r2SCAN+rVV10 predicts that Br3CaISr (P21) has an atomic volume of 32 Å^3/atom.
r2SCAN predicts that Cs2F6LiTl (R-3m) has a computed Eg of 4.2 eV.
r2SCAN+U gives MoO6Rh2 (P42/mnm) (non-spin-polarized) a ΔEf of -1.4 eV/atom.
r2SCAN predicts that Ac2HfO5 (Pnma) has a magnetic moment per atom of 0.0 Bohr magnetons per atom.